Task: estimate the PBE result for Ga2AlN2P (space group P3m1).
Answer: lattice constant a 3.399 Å and lattice constant c 16.90 Å

Task: estimate the PBE result for the point defect Zn(Tl) (next to 6 Br) in hexagonal Tl3ClBr2 (space group P-6m2, hexagonal) (at a (0001) biaxial strain of -2.4% (ordered structure's axes), site fraction 1/12).
Answer: lattice constant a 4.477 Å, lattice constant c 12.69 Å, mean distance from the doped site to its 6 nearest neighbours 2.979 Å and change in volume per atom 1.281 %

Q: What does PBEsol give for Sr substituting for Na in elpasolite Cs2NaLaCl6 (space group Fm-3m) (1 in 4)?
A: The lattice constant a is 11.01 Å, the mean distance from the doped site to its 6 nearest neighbours is 2.767 Å and the change in volume per atom is 2.995 %.

Q: What does PBEsol give for the point defect As(Si) in CsCl-type RuSi (1 in every 16 substituted)?
A: The lattice constant a is 2.919 Å, the mean distance from the doped site to its 8 nearest neighbours is 2.551 Å and the change in volume per atom is 0.802 %.

Task: estimate the r2SCAN result for the point defect Zr(Nb) in rhombohedral KNbO3 (space group R3m, rhombohedral) (1 in every 7 substituted).
Answer: lattice constant a 5.708 Å, lattice constant c 7.002 Å, mean distance from the doped site to its 3 nearest neighbours 2.052 Å and change in volume per atom 1.192 %

Q: What does r2SCAN give for the point defect Cs(Sr) in hexagonal SrAu5 (space group P6/mmm, hexagonal) (with 25% cesium)?
A: The lattice constant a is 5.711 Å, the lattice constant c is 4.601 Å, the mean distance from the doped site to its 18 nearest neighbours is 3.599 Å and the change in volume per atom is 1.835 %.

Q: What does PBE give for tetragonal In4AlP5 (space group I-4, tetragonal)?
A: The lattice constant a is 9.267 Å, the lattice constant c is 5.866 Å, the density is 4.226 g/cm³, the mean distance to the nearest neighbour is 2.481 Å and the shortest distance between two atoms is 2.395 Å.

Q: What does r2SCAN give for monoclinic Mg3CdF8 (space group P2/m, monoclinic)?
A: The lattice constant a is 4.711 Å, the lattice constant b is 3.122 Å and the lattice constant c is 9.656 Å.

Task: estimate the PBEsol result for the point defect Zn(Mg) (site 3 of 3) in hexagonal LiMg7 (space group P-6m2, hexagonal) (+0.5% biaxial strain in the (0001) plane, 1/21 doping).
Answer: lattice constant a 6.373 Å, lattice constant c 4.991 Å, mean distance from the doped site to its 12 nearest neighbours 3.098 Å and change in volume per atom -1.199 %

Q: What does PBE give for the point defect Ag(Cd) in trigonal CdAl2HfO6 (space group P-3m1, trigonal) (1 in every 4 substituted)?
A: The lattice constant a is 3.400 Å, the lattice constant c is 11.47 Å, the mean distance from the doped site to its 6 nearest neighbours is 2.336 Å and the change in volume per atom is -0.172 %.

Task: estimate the PBEsol result for trigonal Sn5Si (space group P-3m1, trigonal).
Answer: lattice constant a 4.495 Å and lattice constant c 22.06 Å

Q: What does r2SCAN give for the point defect Si(Ga) (site 2 of 2) in trigonal GaB2As3 (space group P3m1, trigonal) (with 25% silicon)?
A: The lattice constant a is 3.541 Å, the lattice constant c is 18.11 Å, the mean distance from the doped site to its 4 nearest neighbours is 2.361 Å and the change in volume per atom is -0.670 %.

Q: What does r2SCAN give for Ti5Si3 (space group P63/mcm)?
A: The lattice constant a is 7.447 Å and the lattice constant c is 5.116 Å.
In the lab, Ti5Si3 (P63/mcm) shows a = 7.47, c = 5.16 Å (D8_8, Mn5Si3 type).

Q: What does PBE give for rhombohedral PbCdSSe (space group R3m, rhombohedral)?
A: The lattice constant a is 4.147 Å, the lattice constant c is 20.30 Å, the density is 7.097 g/cm³, the mean distance to the nearest neighbour is 2.868 Å and the shortest distance between two atoms is 2.786 Å.

Task: estimate the r2SCAN result for hexagonal ScIrAs (space group P-62m, hexagonal).
Answer: lattice constant a 6.510 Å and lattice constant c 4.023 Å

Q: What does PBE give for the point defect Al(Si) in rhombohedral Ca2Mg3Si (space group R-3m, rhombohedral) (1 in every 4 substituted)?
A: The lattice constant a is 5.968 Å, the lattice constant c is 14.74 Å, the mean distance from the doped site to its 6 nearest neighbours is 3.033 Å and the change in volume per atom is 1.378 %.